DFT results

Task: estimate the GAM result for PtCoRh₄Al₆ intermetallic (Amm2) (remark: doubtful: it includes the strain energy of another functional's geometry).
Answer: enthalpy of formation -0.91 eV/atom

Task: estimate the DFT (PBEsol) result for a neutral gallium vacancy (4-fold site) in Ba₂In₅Ga₃ intermetallic (P-4m2) (30-atom supercell, elemental reference states).
Answer: energy of formation 0.76 eV

Task: estimate the HISS result for the (10-11) surface of sodium thorium arsenide Na₂ThAs₂ (P-3m1) (film 17.2 angstroms in thickness).
Answer: ionization potential (IP) 4.84 eV

Q: What does hybrid DFT (HSE06) give for a (110) film of Cs2TlMnCl6 (about 8 Å thick (on the ordered crystal's own axes))?
A: The electron affinity (EA) is 5.25 eV.